[PBEsol] intermetallic NdAuPb (P-3m1): crystallographic density D_x = 11.34 g/cm³, mean nearest-neighbor separation = 2.997 Å, a = 4.781 Å, c = 8.115 Å, minimum distance from Au to any other atom = 2.764 Å